According to r2SCAN, a vacancy–silicon defect pair (V_O–Si_Hf) in baddeleyite-type HfO2 (defect charge -1, O site with CN = 3, C1 point symmetry) has a ⟨d(Si–O)⟩ over 2 O neighbors of the defect Si of 1.718 angstrom and a total magnetic moment (spin contribution) of 1 μ_B.